DFT results

Task: estimate the r²SCAN result for fcc Cu Σ7 (321)[-111] symmetrical tilt boundary containing Zn (one solute atom per 0.96 nm²) (remark: not checked against measurements).
Answer: surface segregation energy from a substitutional site in bulk Cu, solute at its most stable site on either fracture surface (negative if bound) -0.33 eV